Calculated properties

GaAl4P5 (space group I-4); SevenNet-0 (machine-learned potential) (remark: without LO-TO splitting); highest zone-center phonon 393 cm⁻¹
CuPt-ordered InP0.5As0.5 (11-20) surface, 6.3-Å-thick slab; DFT-r2SCAN; ionization energy 5.3 eV
ordered Hf0.75Ti0.25S2 (space group P2/m, monoclinic), neutral S-site vacancy (site 1 of 4), 24 atoms per supercell; r²SCAN+D3(BJ); mean outward shift of the defect site's first shell of neighbours 0.087 Å; largest shift of a host atom 0.108 Å
SnBiSbTe4 (space group R3m, rhombohedral); HSEsol; computed band gap 0.4 eV
CsKH2F4 (space group I422), (100) surface, 14.8 Å film; DFT-PBEsol (remark: doubtful: the cells may differ in a second way, such as a distortion that only some of them made, so their differences needn't come from the stated change); electron affinity 1.1 eV
Ge2SbAuTe5 (space group P3m1), (11-20) surface, 4.3 Å film; DFT-PBE; electron affinity 4.0 eV
Mn3Co2IrGe6 (space group Cmmm, orthorhombic); DFT-r2SCAN (remark: doubtful: it includes the strain energy of another functional's geometry); formation energy -0.1 eV per atom
α-AgF2; rev-vdW-DF2; density of states within about 0.4 eV of the Fermi level 0.573 states/eV per atom
ZrMoN2 (11-20) surface (space group P-6m2, hexagonal), 8.8-Å-thick slab; DFT (LDA); density of states within about 0.2 eV of the Fermi level 0.484 states/eV per atom
BaSr2Ti3O9 (space group P-3m1, trigonal), neutral Ti-site vacancy (site 1 of 2), 30 atoms per supercell; DFT-PBEsol; mean outward shift of the defect site's first shell of neighbours 0.128 Å; largest shift of a host atom 0.166 Å
ordered Cd0.5Zn0.5O (110) surface (space group P4/mmm, tetragonal), 9.1-Å-thick slab; DFT-PBEsol; density of states within about 0.2 eV of the Fermi level 0.046 states/eV per atom
BiSbTe3 (space group C2/m, monoclinic), 2D sheet, 2-layer; PBEsol+D3; electron effective mass 0.08 electron masses
Zr2Au (space group I4/mmm), (100) surface, 6.6 Å film; r²SCAN+rVV10; work function 3.6 eV
ordered ScAl0.5Ga1.5 (space group R-3m, rhombohedral); DFT (LDA) (remark: doubtful: it includes the strain energy of another functional's geometry); energy of mixing from ScAl2 and ScGa2 in the Fd-3m structure -21.30 meV/atom
InGa3TeSe3 (space group P3m1), under -0.75% of biaxial strain in the (0001) plane (on the ordered crystal's own axes); PBE+D3(BJ); lattice constant a 3.883 Å; lattice constant c 16.40 Å
PtPdSe4 (001) surface (space group P2_1/c, monoclinic), 11.8-Å-thick slab; DFT-PBEsol; surface energy 0.6 J/m²
LiAlO2 (space group P41212), neutral O interstitial, 32-atom cell, from the pure elements; DFT-r2SCAN; formation energy 1.7 eV
MoCo2B4 (space group Immm, orthorhombic); DFT-r2SCAN; density of states within about 0.2 eV of the Fermi level 0.257 states/eV per atom
YScInN3 (space group Imm2, orthorhombic); DFT-PBE; lattice constant a 3.344 Å; lattice constant b 4.746 Å; lattice constant c 9.936 Å
CaF2-type CoSi2 (111) surface, 9.2-Å-thick slab; DFT-PBEsol; work function 5.3 eV; vs measured: CoSi2 (Fm-3m): work function 4.62 eV (polycrystal)
rutile-type IrO2, Ta substitutional on Ir, on 1 of 8 sublattice sites; BLYP (remark: doubtful: it includes the strain energy of another functional's geometry); substitution energy -6.3 eV
InBP2 (space group R3m, rhombohedral); DFT-PBE (remark: without LO-TO splitting); highest zone-center phonon 713 cm⁻¹
BaAg2SnS4 (010) surface (space group I222, orthorhombic), 7.1-Å-thick slab; DFT (LDA); ionization energy 6.0 eV
ZnSe, (10-10) surface slab, thickness ≈ 10 Å, Te substituted for the outermost Se; PBE+D3(BJ); electron affinity 3.8 eV
RuNiSi2 (space group Pmn2_1, orthorhombic); PET-OMat-S (machine-learned potential) (remark: without LO-TO splitting); highest zone-center phonon 470 cm⁻¹
LaPtNiSi2 (space group I4mm, tetragonal); DFT-PBEsol; density of states within about 0.2 eV of the Fermi level 0.436 states/eV per atom
Ga5AlAs6 (space group Cm, monoclinic); DFT-PBE; lattice constant a 7.057 Å; lattice constant b 12.22 Å; lattice constant c 7.057 Å; β of the conventional cell 109.5 °
theta-Al2O3 (001) surface, 16.5-Å-thick slab; rigid-ion Morse (force field); surface energy 2.5 J/m²; vs measured: Al2O3 (phase not stated): mean surface energy 0.905 J/m² (face)
WC-type TaC; AM05; density of states within about 0.4 eV of the Fermi level 0.737 states/eV per atom
TiPtSi2 (100) surface (space group Pmn2_1, orthorhombic), 8.1-Å-thick slab; DFT-PBEsol; density of states within about 0.2 eV of the Fermi level 0.498 states/eV per atom
Ca4SiI2Br2 (space group P-42m, tetragonal); DFT-PBEsol; electron effective mass 0.21 electron masses
ordered W0.25Mo0.75S2 (space group Pmm2, orthorhombic), neutral S-site vacancy (site 2 of 4), 24-atom cell, μ_i = μ_i(pure element); DFT (LDA) (remark: doubtful: it includes the strain energy of another functional's geometry); formation energy 3.8 eV